Computed values

Calculations on ZnHg2STe2 in P3m1, no. 156 with Stillinger-Weber (force field) (remark: without LO-TO splitting) yield a highest phonon wavenumber at q = 0 (without LO–TO splitting) of 392 cm-1.
Calculations on Co3MoTi4 in P4/mmm, no. 123 with DFT-PBEsol (remark: without LO-TO splitting) yield a highest phonon wavenumber at q = 0 (without LO–TO splitting) of 336 cm-1.
Calculations on ordered Zr2CTe0.5Se0.5 in P-6m2, no. 187 with MACE-MPA-0 (machine-learned potential) (remark: without LO-TO splitting) yield a highest phonon wavenumber at q = 0 (without LO–TO splitting) of 440 cm-1.
Calculations on Ti5C4O in Immm, no. 71 with DFT-PBEsol (remark: without LO-TO splitting) yield a highest phonon wavenumber at q = 0 (without LO–TO splitting) of 677 cm-1.
Calculations on ordered Zr2Ge0.5Si0.5 in P4/mcc, no. 124 with DFT-PBEsol (remark: without LO-TO splitting) yield a highest phonon wavenumber at q = 0 (without LO–TO splitting) of 334 cm-1.
With DFT-PBEsol, we obtain for GaTi4C2As in P-6m2, no. 187 (remark: without LO-TO splitting) a highest phonon wavenumber at q = 0 (without LO–TO splitting) of 641 cm-1.
Calculations on ordered Cd0.8Zn0.2Te in I-4, no. 82 with PET-OMAD-S (machine-learned potential) (remark: without LO-TO splitting) yield a highest phonon wavenumber at q = 0 (without LO–TO splitting) of 174 cm-1.
With DFT-PBEsol, we obtain for ordered In0.4Al0.6P0.2As0.8 in Cm, no. 8 (remark: without LO-TO splitting) a highest phonon wavenumber at q = 0 (without LO–TO splitting) of 406 cm-1.
With DFT-PBEsol, we obtain for CuIrCa4 in C2/c, no. 15 (remark: without LO-TO splitting) a highest phonon wavenumber at q = 0 (without LO–TO splitting) of 241 cm-1.
Calculations on SnGe4S2Te3 in R3m with PET-OMAD-S (machine-learned potential) (remark: without LO-TO splitting) yield a highest phonon wavenumber at q = 0 (without LO–TO splitting) of 237 cm-1.
With DFT-PBEsol, we obtain for SnSrRb2Te4 in I-42m, no. 121 (remark: without LO-TO splitting) a highest phonon wavenumber at q = 0 (without LO–TO splitting) of 175 cm-1.
With PET-OMat-S (machine-learned potential), we obtain for Sn5CdSe6 in C2/m, no. 12 (remark: without LO-TO splitting) a highest phonon wavenumber at q = 0 (without LO–TO splitting) of 134 cm-1.
Calculations on CdGePAs in Cc, no. 9 with SevenNet-0 (machine-learned potential) (remark: without LO-TO splitting) yield a highest phonon wavenumber at q = 0 (without LO–TO splitting) of 334 cm-1.
With DFT (LDA), we obtain for SrSbO2Cl in Cmcm, no. 63 (remark: without LO-TO splitting) a highest phonon wavenumber at q = 0 (without LO–TO splitting) of 594 cm-1.
With DFT-PBEsol, we obtain for GaPdLa2 in P4/mmm, no. 123 (remark: without LO-TO splitting) a highest phonon wavenumber at q = 0 (without LO–TO splitting) of 118 cm-1.
With MACE-MPA-0 (machine-learned potential), we obtain for Au3Pd7 in C2/m, no. 12 (remark: without LO-TO splitting) a highest phonon wavenumber at q = 0 (without LO–TO splitting) of 178 cm-1.